## tetragonal Mg$_{4}$Pd$_{5}$Bi [P4/mmm, tetragonal], (101) face, 9.5 Å film
GGA-PBEsol results
surface energy: 1.4 J/m²

## SiS2 [Pna21], (100) surface, 11.7 Å film
PET-OMAD-S (machine-learned potential) results
surface energy: 0.7 J/m²

## monoclinic Zr$_{3}$Ru$_{2}$Si$_{4}$ [C2/m, monoclinic], (010) face, 8.0 Å film
HSE06 results
remark: doubtful: it includes the strain energy of another functional's geometry
surface energy: 2.2 J/m²

## rhombohedral Hf$_{2}$ZnN [R-3m, rhombohedral], (11-20) face, 6.4 Å film
MACE-MPA-0 (machine-learned potential) results
surface energy: 1.7 J/m²

## Mg2Tl [P-62m], (10-10) surface, 21.1 Å film
r²SCAN results
surface energy: 0.6 J/m²

## tetragonal PtCu$_{2}$ [I4$_{1}$/amd, tetragonal], (001) face, 16.7 Å film
HSE12s results
remark: doubtful: it includes the strain energy of another functional's geometry
surface energy: 1.7 J/m²

## trigonal RhPt$_{2}$Ga$_{2}$ [P-3m1, trigonal], (10-10) face, 10.7 Å film
r2SCAN+SOC results
surface energy: 2.0 J/m²

## Ag3Te2 [P-421m], (001) surface, 15.4 Å film
BLYP results
remark: doubtful: it includes the strain energy of another functional's geometry
surface energy: 0.1 J/m²

## tetragonal Ta$_{2}$W$_{2}$VC$_{5}$ [I4/mmm, tetragonal], (110) face, 8.7 Å film
PET-OMAD-S (machine-learned potential) results
surface energy: 1.3 J/m²

## monoclinic Ti$_{3}$InN [C2/m, monoclinic], (010) face, 8.3 Å film
r²SCAN results
surface energy: 1.7 J/m²

## tetragonal WPt$_{8}$ [I4/mmm, tetragonal], (001) face, 5.8 Å film
optPBE-vdW results
remark: doubtful: it includes the strain energy of another functional's geometry
surface energy: 2.2 J/m²

## tetragonal La$_{9}$Ga$_{4}$ [I4/m, tetragonal], (101) face, 9.3 Å film
HSE12s results
remark: doubtful: it includes the strain energy of another functional's geometry
surface energy: 0.9 J/m²

## Ti₄InSiC₂(11-20) surface [P-6m2], 4.6 Å film
SevenNet-0 (machine-learned potential) results
surface energy: 2.0 J/m²

## MnP-type platinum monogermanide, (110) face, 9.4 Å film
GGA-PBEsol results
surface energy: 1.4 J/m²

## tetragonal Ni$_{2}$HfGe$_{2}$ [P4/nmm, tetragonal], (100) face, 3.8 Å film
r2SCAN+rVV10 results
surface energy: 1.7 J/m²

## hexagonal CdSnS$_{2}$ [P6$_{3}$mc, hexagonal], (10-10) face, 14.1 Å film
r²SCAN results
remark: doubtful: the cells may differ in a second way, such as a distortion that only some of them made, so their differences needn't come from the stated change
surface energy: 0.1 J/m²